Simulation summary

crystal, space group, experiment, functional, d(log moment)/d(log volume), bulk modulus under hydrostatic loading [GPa]
EuCuIn4, Cmcm, -, r2SCAN, 0.02, 54.9
TiCoNiSn intermetallic, "F-43m, cubic", -, r2SCAN, 1.09, 162
Sc4Mg5Zr4, I4/m, -, r2SCAN, 1.25, 56.1
zirconium manganese silicide (ZrMnSi2), "Pbam, orthorhombic", -, r2SCAN, 2.20, 135
Sc5AuIn4 intermetallic, "P4/mmm, tetragonal", -, r2SCAN, 0.45, 75.3
2H-niobium diselenide, -, bulk modulus = 41 GPa, r²SCAN+rVV10, 0.80, 34.7
Sc6CuSn2 intermetallic, "P-62m, hexagonal", -, r2SCAN, -1.16, 68.4
LaFe2Al9, I41/amd, -, r2SCAN, 5.38, 86.5
VFe2Pt3 intermetallic, "P4/mmm, tetragonal", -, r2SCAN, 0.43, 229
La6InGa intermetallic, "P4/mmm, tetragonal", -, r2SCAN, 7.99, 38.8
VMn5Ga2 intermetallic, "I4/mmm, tetragonal", -, r2SCAN, 0.84, 81.6
Y4AsP2, Cmcm, -, r2SCAN, 0.59, 79.6